Computed values

When a neutral Bi vacancy (site 1 of 2) in Bi3InTe6 (Cmc21) (40-atom cell, from the pure elements) is calculated with DFT (LDA) (remark: doubtful: it includes the strain energy of another functional's geometry), the defect formation energy is 1.48 eV.